Calculated properties

| Crystal | System | Theory | Remark | log10 equilibrium constant (25 °C) |
|---|---|---|---|---|
| the aqueous equilibrium [Ru(OH)4(H2O)2] + C3H4O4 ⇌ [RuO(C3H2O4)(H2O)3] + 2 H2O | ligand, in any protonation state: malonate | r2SCAN-D4/SMD//B3LYP-D4 with no outer waters | not checked against measurements, and ωB97M-V/SMD's mean absolute error on binding constants is 9.3 log units | 9.3 |
| reaction [Hf(OH)6]²⁻ + C6H6O3 ⇌ [Hf(C6H5O3)(OH)5]²⁻ + H2O in aqueous solution | ligand, in any protonation state: maltolate | ωB97M-V/C-PCM//B3LYP-D4 with no outer waters | not checked against measurements, and ωB97M-V/SMD's mean absolute error on binding constants is 9.3 log units | 4.5 |
| ligand exchange [Zr(OH)4(H2O)2] + C4H6O5 → [Zr(C4H4O5)(OH)2(H2O)2] + 2 H2O in water | ligand, in any protonation state: L-malate | PBE0-D3(BJ)/SMD//B3LYP-D4 with 12 explicit outer waters | not checked against measurements, and ωB97M-V/SMD's mean absolute error on binding constants is 2.5 log units | 8.3 |